Simulation summary

1. clean Si₀.₂₅Ge₀.₇₅(001)(2×1), band of the bend of SiH bonded to two Ge and Si (2 modes per cell) at the reacting site after the step AsH3(g) → AsH2* + H* (at the two atoms of one dimer (bare Si and bare Si)), A_cell = 2.5 nm²: r²SCAN+rVV10 (remark: the product may have lower forms) intensity-weighted ⟨ν̃_harm⟩ 613 cm-1, harmonic frequency ω of the deuterated analog (D for H) 463 cm-1
2. O-site N with added H close to the a-HfO₂/a-In₂O₃ interface, a-In₂O₃ side of interface 1, d = 0.6 Å: HSE06 hybrid DFT (remark: one site in one model; the passivant doesn't stay bonded at the defect; this method missed its lab check) A_iso(14N) of the atom with the highest spin population, q = +3 27.9 MHz
3. Si₀.₅Ge₀.₅(100)(2×1) with one H at each end of every dimer, after taking up 0.8 × 10¹⁴ HCl/cm², recoil ejection of H from the surface, H coordinated to 1 Ge of the surface, topmost atom 0.41 Å higher, H kicked straight out along the normal, lateral cell area 1.22 nm², 0 K: r2SCAN meta-GGA interatomic distance in the H–Ge bond to the surface before momentum transfer 1.54 Å, atoms-in-molecules (AIM) charge on the kicked H before the impulse -0.27 e
4. NiSi₂ (nickel disilicide) in Fm3̄m, point defect Ca_Ni, chemical potentials bounded by the elemental phases or spontaneous vacancy formation, competing compounds not considered: r2SCAN meta-GGA (remark: not checked against measurements) solution energy of Ca under Ni-rich conditions, relative to bulk Ca 5.37 eV, solution energy of Ca under Si-rich conditions, relative to bulk Ca 5.03 eV
5. a 6-atom Zn cluster on bare NiAl(110), lowest flat-lying form: r²SCAN+rVV10 minimum Zn-Zn interatomic distance in the cluster 2.45 Å, shortest adsorbate–Ni(surface) distance 2.34 Å, Σq_Bader over the cluster atoms -0.25 e, cluster net spin magnetic moment from Hirshfeld analysis 0.0 μB, adhesion energy relative to the free cluster frozen in its supported geometry (positive = bound) 8.82 eV
6. uncoated beta-Ga₂O₃(010), ordered monolayer of the sulfonic acid C12H26O3S (R-SO3H → RSO3* + H*, R = dodecyl, H* on a surface anion), 2.91 × 10¹⁴ molecules/cm², 2 per cell: rev-vdW-DF2 (remark: this kind of calculation missed its lab check; such changes were mostly too negative) coating-induced vacuum level shift without band bending -0.47 eV
7. α-alumina, Zr_Al-Ge_Al associate, charge +1, spin 1/2, about C3 symmetry, nucleus: O with 4 Al at 1.86 to 1.98 Å, 4.89 Å from the atom with the most spin, mean of 3 alike: r²SCAN on HSE06 geometries (remark: this charge is never the stable one) ¹⁷O NQCC 2.79 MHz, site spin magnetisation (Voronoi-cell integration) 0.005 electrons
8. GaAl7N8 in Cm, Bi on Al's site, an ordered alloy, on the 4b site with 4 N neighbours at a mean 1.89 Å: r²SCAN with HSE06 band edges (remark: spin-orbit coupling matters here, and is left out; a charge may not be stable; the host's gap may be too narrow) ε(-1/-2) − E_v 5.13 eV, E_c − ε(-1/-2) 0.10 eV
9. gas-phase dissociative electron attachment e⁻ + MgCp(SMe) → Mg(SMe) + Cp⁻: CCSD(T)//ωB97X-D3(BJ) (remark: not checked against measurements) thermochemical threshold E_th(0 K) 1.84 eV
10. F-transfer step from adsorbed PF₂ to the Pt(111) surface, PF₂* → PF* + F*: rev-vdW-DF2 (remark: not checked against measurements) reaction energy at infinite separation of the adsorbed species 0.95 eV
11. Ru (ruthenium) in P6₃/mmc, H_i–S_Ru defect pair, 96-site supercell, pair distance 3.71 Å, no shared host neighbors, H coordinated to 6 Ru: r2SCAN meta-GGA change in relaxation volume upon pair formation 0.0 Å^3, maximum host-atom displacement 0.06 Å, q_Bader(H) -0.21 e, d_min(H-Ru) 1.91 Å, q_Bader(S) -0.54 e, d_min(S-Ru) 2.37 Å
12. low quartz (silica), S_O-Mg_Si associate, charge +1, spin 1/2, about C1 symmetry, nucleus: Si with 3 O at 1.59 to 1.61 Å and 1 S at 2.32 Å, 2.32 Å from the atom with the most spin: HSE06 hybrid DFT (remark: this charge is never the stable one; the isotropic part lacks core polarization) ²⁹Si A-tensor principal component of least magnitude 14.0 MHz, ²⁹Si A-tensor principal component of second-largest magnitude 15.8 MHz, silicon-29 hyperfine interaction along the principal axis of strongest coupling 17.5 MHz
13. TS2 structure on the Ga–O cleavage pathway of GaF₂(H₂O)-OGa(OH)₂(H₂O) (a molecular model of Ga₂O₃) reacting with H₃PO₄ in water, 3 further explicit waters, etchant at 1 mol/L, a path on which the metal first binds the new group; at this point: Ga-O breaks: B3LYP-D4/C-PCM length of the Ga–O bond to the leaving group 3.035 Å, imaginary frequency magnitude 64 cm-1
14. NH₂- and NH-bearing amorphous Si₃N₄ in reconstructed form, with HCl added at 0.9 per nm², recoil ejection of SiCl from the surface, surface-normal impulse toward the vacuum on all of SiCl, linked to the slab by 3 Si–N bonds, its Si located 2.31 Å below the uppermost atom, 1.16 nm² cell at 0 K: r²SCAN molecular dynamics (remark: not checked against measurements; a learned potential made the glass) estimated outward kinetic energy E_k retained by the silicon atom after ejection by a recoil of 31.97 eV 1.44 eV, estimated residual outward kinetic energy of SiCl after escape, for a recoil energy of 42.04 eV 24.92 eV
15. B1-phase AlN with Sr occupying 8.33% and Sn occupying 8.33% of cation sites, no applied stress, one SQS realization with cell contents Al₄₀Sr₄Sn₄N₄₈: HSE06 on r²SCAN+rVV10 geometries (remark: not checked against measurements) valence-band-edge shift from the wurtzite phase, referenced to the anions -0.09 eV, conduction-band offset relative to the wurtzite phase, aligned at the anions 1.23 eV
16. amorphous oxide of In and Ga in the atomic ratio 2:1, O atom (bonded to 4 In; 3.53 Å from the defect) at an O vacancy holding one H (charge -1; as H on metal; the missing O was bonded to 2 In and 1 Ga; nearest metals Ga at 1.9 Å, In at 2.1 Å, In at 2.3 Å, In at 3.2 Å and Ga at 3.3 Å): r2SCAN meta-GGA (remark: not checked against measurements; a learned potential made the glass; metals trap two of the electrons, and in HSE06 such forms are almost never as stable as charge +1; without the cell's charged background, about 0.2 eV higher per unit of positive charge; with the core hole its sign may differ) initial-state O 1s core-level shift (CLS) from the mean O binding energy in the defect-free film -0.44 eV, O 1s binding energy shift in the initial-state approximation, relative to the same atom without the defect 0.14 eV
17. La-doped layered hexagonal ZnO with charge-compensating cation vacancies (La on 12.5%, vacancies on 6.25% of cation sites), layers held flat, no applied stress, one SQS realization with cell contents Zn₃₉La₆O₄₈: r2SCAN meta-GGA (remark: not checked against measurements) a 3.458 Å, lattice constant c 4.680 Å
18. one Xe atom on free-standing monolayer h-BN with a 13-atom hole (the three rings about one B) whose 9 rim atoms each carry one H: RPBE-D3(0) on r²SCAN+rVV10 geometries (remark: r2SCAN+rVV10 missed its lab check on the few such cases measured; partly strain, at r2SCAN+rVV10's lattice constant) E_a for membrane permeation (from the physisorbed state) 0.058 eV
19. monoclinic zirconia, point defect Pd_Zr, spin-1/2 center with charge +1 and roughly C1 symmetry: HSE06 hybrid DFT (remark: a lower, rearranged state exists) total oxygen spin population 0.97 electrons, total palladium spin population 0.05 electrons, total zirconium spin population -0.02 electrons
20. amorphous multicomponent oxide with In, Ga and Zn cations in a mole ratio of 4:2:3, O atom (neighbours Zn at 1.89 Å (which has 4 O), In at 2.20 Å (3 O), In at 2.21 Å (6 O), In at 2.25 Å (6 O); 3.64 Å from the defect) at an O vacancy holding one H (charge 0; as H on metal; the missing O was bonded to 2 In and 1 Zn; nearest metals Zn at 1.9 Å, In at 1.9 Å, In at 2.9 Å, In at 2.9 Å and Ga at 3.2 Å): r2SCAN meta-GGA (remark: not checked against measurements; a learned potential made the glass; this form is never the stable one in HSE06) A_iso(¹⁷O) -50.2 MHz, ¹⁷O hyperfine tensor eigenvalue closest to zero -34.9 MHz, ¹⁷O hyperfine tensor eigenvalue of second-largest magnitude -35.0 MHz, largest-magnitude ¹⁷O A-tensor principal component -80.6 MHz
21. amorphous Al₂O₃/amorphous In₃GaZn₂O₈ heterostructure, Ga atom (bonded to 4 O at 1.80 to 1.91 Å; 2.5 Å from the defect's centre; 0.5 Å into the amorphous In3GaZn2O8 from the interface) at an O vacancy with added F (charge +1; 1.8 Å into the amorphous Al2O3 from the interface) in a stack: r²SCAN ΔSCF on HSE06 geometries (remark: atoms' shifts narrowly missed their lab check; one small model of the interface; includes a wider rearrangement of the stack) Ga 2p XPS peak shift toward higher binding energy from the average position inside the amorphous In₃GaZn₂O₈ before the defect is introduced 0.27 eV
22. Si dangling bond (backed by three C) with N in place of the Si near the interface of nitrided SiO2 on the polar faces of 4H-SiC, depth 0.7 Å into 4H-SiC measured from interface 1, the (0001) Si face of 4H-SiC facing nitrided SiO₂: HISS (remark: one site in one model; the same calculation in HSE06 missed its lab check) thermodynamic charge-state transition energy (+1/0) measured from the valence band top of 4H-SiC 1.11 eV, thermodynamic charge-state transition energy (0/-1) measured from the valence band top of 4H-SiC 3.50 eV
23. wurtzite GaN in P63mc, As on N's site next to Mg on Ga's site, charge 0, spin 1/2, about C3v symmetry, nucleus: As with 3 Ga at 2.28 to 2.29 Å and 1 Mg at 2.52 Å, part of the defect and with the most spin: HSE06 hybrid DFT ⁷⁵As NQCC 225 MHz, nuclear quadrupole coupling asymmetry η 0.00, site spin magnetisation (Voronoi-cell integration) 0.525 electrons, spin-up minus spin-down s occupation in the atom's PAW sphere 0.010 electrons, l = 1 component of the spin population in the atom's PAW sphere 0.307 electrons
24. elementary reaction Hhfac* → hfac* + H* at the (100) face of rhodium, Hhfac: hexafluoroacetylacetone (enol), hfac: hexafluoroacetylacetonate: r²SCAN+rVV10//rev-vdW-DF2 (remark: not checked against measurements) reaction energy at infinite separation of the adsorbed species -0.05 eV
25. amorphous Al₂O₃ film with W(110) top and bottom electrodes and 6.2 × 10¹⁴ cm⁻² of extra oxygen, O atom (bonded to 3 Al at 1.70 to 1.86 Å; 2.7 Å from the defect's centre; 3.3 Å into the amorphous Al2O3 from the electrode's outer plane) at interstitial O (1.4 Å outside the electrode's outer plane) in a stack: PBEsol ΔSCF on r²SCAN geometries (remark: atoms' shifts narrowly missed their lab check; one small model of the interface; the stack has a lower, rebuilt form) E_B(O 1s, with defect) − E_B(O 1s, same atom without defect) -0.27 eV, contribution of initial-state effects to the oxygen 1s XPS shift compared with the same atom without the defect -0.32 eV, O 1s ΔBE, final-state part (with defect minus without, same atom) 0.05 eV
26. baddeleyite-type hafnium oxide, V_Hf-W_Hf associate, net magnetization 1 μB (q = -1), 0 μB (q = -2): DD-r²SCAN (remark: one charge is never the lowest (negative U)) mass-weighted displacement ΔQ between charge states -1 and -2 3.36 amu^½ Å, max. atomic displacement, -1/-2 0.22 Å
27. AlEt3 adsorbed on bare bixbyite Y2O3(111), molecularly adsorbed at 0.52 per nm²: r²SCAN+rVV10 (remark: not checked against measurements; counts from the monomer, though the vapour can be largely dimers) E_ad (negative values indicate attraction to the surface) -3.31 eV
28. paratellurite (tellurium dioxide), point defect Znᵢ: DD-RSH-CAM Zn–O nearest-neighbour bond length for charge -2 1.91 Å
29. Re monomer on Fe(100): RPBE adatom–Fe bond length (shortest) at the lowest-barrier diffusion transition state 2.18 Å, vertical distance above the clean surface's outermost atom at the saddle of the minimum-barrier hop 0.94 Å, Bader charge at the transition state for the most favourable hop -0.31 e, magnitude of the adatom's Hirshfeld spin moment at the transition state of the lowest-barrier hop 1.33 μB
30. protonolysis reaction Ga(C₂H₅)₃(g) + CH₃SH(g) → Ga(C₂H₅)₂(CH₃S)(g) + C₂H₆(g): PBE0-D3(BJ)//ωB97X-D3(BJ) (remark: the same calculation in ωB97M-V missed its lab check on activation energies) ΔH‡(298 K) relative to separated reactants on the singlet surface 17.1 kJ/mol
31. Al₂O₃ film on the GaN(0001) substrate, interstitial H (charge +1; 2.2 Å into the GaN from the interface at the Ga face (0001) of GaN; nearest its centre are H at 0.0 Å, N at 1.0 Å and Ga at 2.0 Å) in a stack: PBEsol on HSE06 geometries (remark: atoms' shifts narrowly missed their lab check; one small model of the interface; the glass has partly ordered) initial-state contribution to the defect-induced N 1s binding-energy shift of an atom 1.0 Å from the defect's center 0.75 eV, initial-state contribution to the defect-induced Ga 2p binding-energy shift of an atom 2.0 Å from the defect's center 1.23 eV, initial-state contribution to the defect-induced Ga 2p binding-energy shift of an atom 2.3 Å from the defect's center 0.35 eV, initial-state contribution to the defect-induced Ga 2p binding-energy shift of an atom 2.4 Å from the defect's center 0.39 eV, initial-state contribution to the defect-induced N 1s binding-energy shift of an atom 2.5 Å from the defect's center 0.67 eV, initial-state contribution to the defect-induced Ga 2p binding-energy shift of an atom 2.6 Å from the defect's center 0.45 eV
32. an extra Co atom in amorphous Nb2O5, charge +2, mean over cells: r²SCAN+rVV10 on r²SCAN geometries (remark: not checked against measurements; a learned potential made the glass) activation barrier for moving 10 Å from the ground-state site 1.39 eV